Simulation summary

Q: What does B2GP-PLYP-D3(BJ)//ωB97X-D3(BJ) give for the gas-phase dissociation GeH2(thf) → GeH(thf) + H (thf: tetrahydrofuran) (remark: not checked against measurements)?
A: The bond cleavage energy at 0 K is 2.94 eV.

Task: estimate the ωB97M-V//ωB97X-D3(BJ) result for the ZnCl(AsH3) + Cl channel of gas-phase ZnCl2(AsH3) dissociation (remark: not checked against measurements).
Answer: bond cleavage energy at 0 K 4.51 eV

Task: estimate the ωB97M-V//ωB97X-D3(BJ) result for the YCl2 + F channel of gas-phase YFCl2 dissociation (remark: not checked against measurements).
Answer: bond cleavage energy at 0 K 6.83 eV

Task: estimate the ωB97M-V//ωB97X-D3(BJ) result for the splitting of CdCl(g) into atomic cadmium and atomic chlorine (remark: not checked against measurements).
Answer: bond cleavage energy at 0 K 2.00 eV

Task: estimate the CCSD(T)//ωB97X-D3(BJ) result for the splitting of CaI(g) into atomic calcium and atomic iodine (remark: not checked against measurements).
Answer: bond cleavage energy at 0 K 2.67 eV

Task: estimate the PBE0-D3(BJ)//ωB97X-D3(BJ) result for cleavage of the Ir(CO)3–CO bond in gas-phase Ir(CO)4 (remark: not checked against measurements).
Answer: bond cleavage energy at 0 K 1.57 eV

Task: estimate the CCSD(T)//ωB97X-D3(BJ) result for the gas-phase dissociation InMe(OH)2 → In(OH)2 + CH3 (remark: not checked against measurements).
Answer: bond cleavage energy at 0 K 2.69 eV

Q: What does ωB97M-V//ωB97X-D3(BJ) give for the gas-phase dissociation GeCl3(OH) → GeCl2(OH) + Cl (remark: not checked against measurements)?
A: The bond cleavage energy at 0 K is 3.86 eV.

Q: What does r²SCAN-D4//ωB97X-D3(BJ) give for the gas-phase dissociation GaMe(NCO) → GaMe + NCO (remark: not checked against measurements)?
A: The bond cleavage energy at 0 K is 3.02 eV.

Task: estimate the PBE0-D3(BJ)//ωB97X-D3(BJ) result for the gas-phase dissociation BMe2Br → BMeBr + CH3 (remark: not checked against measurements).
Answer: bond cleavage energy at 0 K 4.36 eV

Q: What does PBE0-D3(BJ)//ωB97X-D3(BJ) give for the WO2Cl + Cl channel of gas-phase WO2Cl2 dissociation (remark: not checked against measurements)?
A: The bond cleavage energy at 0 K is 4.61 eV.

Q: What does B2GP-PLYP-D3(BJ)//ωB97X-D3(BJ) give for the gas-phase dissociation Ta(NMe2)2 → Ta(NMe2) + NMe2 (remark: not checked against measurements; spin-contaminated)?
A: The bond cleavage energy at 0 K is 4.08 eV.